First-principles data

At the PET-MAD-S 1.6 (machine-learned potential) level, ordered In0.8Ga0.2P0.4As0.6 (space group C2, monoclinic) shows a Hill-averaged shear modulus GH of 30.78 GPa, a polycrystalline Young's modulus (Hill) of 79.03 GPa, a ν_VRH of 0.284, a Vickers hardness (empirical model) of 4.648 GPa, a speed of sound (longitudinal, polycrystalline) of 4.431 km s⁻¹ and an aggregate shear-wave velocity VS of 2.434 km s⁻¹.
At the rev-vdW-DF2 level, ordered Si2Se0.75S0.25 (space group Cm, monoclinic) (remark: doubtful: it relaxed to a cell whose proportions differ from the given one's by over 8%) shows a Hill-averaged shear modulus GH of 26.87 GPa, a polycrystalline Young's modulus (Hill) of 65.53 GPa, an ω_max(Γ) of the simulation cell of 519.2 cm^-1, a ΔE_mix vs. Cmcm Si2Se and Cmcm Si2S of 0.150 meV atom⁻¹ and a ν_VRH of 0.220.
According to PET-OMat-S (machine-learned potential), Y4Ir7Ge6 (space group Im-3m, cubic) has a Hill-averaged shear modulus GH of 88.11 GPa, a polycrystalline Young's modulus (Hill) of 221.5 GPa, a C11 of 251.3 GPa, a C12 of 102.2 GPa, a C44 of 98.51 GPa and a ν_VRH of 0.257.
At the PET-OMat-S (machine-learned potential) level, BaPdGe (space group P213, cubic) shows a Hill-averaged shear modulus GH of 17.15 GPa, a polycrystalline Young's modulus (Hill) of 46.58 GPa, a C11 of 70.39 GPa, a C12 of 46.69 GPa, a C44 of 21.97 GPa and a ν_VRH of 0.358.
According to GGA-PBEsol, In5Ga2As7 (space group R3m, rhombohedral) has a Hill-averaged shear modulus GH of 28.61 GPa, a polycrystalline Young's modulus (Hill) of 73.72 GPa, a C11 of 99.98 GPa, a C12 of 39.03 GPa and a C13 of 33.24 GPa.
According to MACE-MPA-0 (machine-learned potential), BiSnO2Br (space group Fmm2) has a Hill-averaged shear modulus GH of 20.56 GPa, a polycrystalline Young's modulus (Hill) of 54.15 GPa, an ω_max(Γ) of the simulation cell of 465.4 cm^-1, a ν_VRH of 0.317, a speed of sound (longitudinal, polycrystalline) of 3.295 km s⁻¹ and an aggregate shear-wave velocity VS of 1.705 km s⁻¹.
At the GGA-PBEsol level, CuAgAl2Te4 (space group I-4, tetragonal) shows a Hill-averaged shear modulus GH of 21.28 GPa, a polycrystalline Young's modulus (Hill) of 56.45 GPa, a ΔE_mix vs. I-42d CuAlTe2 and I-42d AgAlTe2 of 4.638 meV atom⁻¹, a ν_VRH of 0.326, a speed of sound (longitudinal, polycrystalline) of 3.911 km s⁻¹ and an aggregate shear-wave velocity VS of 1.986 km s⁻¹.
At the MACE-MPA-0 (machine-learned potential) level, Zr3Co2PtAl3 (space group P-62m, hexagonal) shows a Hill-averaged shear modulus GH of 48.64 GPa, a polycrystalline Young's modulus (Hill) of 131.1 GPa, a C11 of 204.1 GPa, a C12 of 97.77 GPa, a C13 of 130.4 GPa and a C33 of 165.0 GPa.